Simulation summary

We ran r²SCAN+rVV10 on Sn3Se2I2 (space group C2/m) and found that its calculated smallest direct gap is 0.682 eV.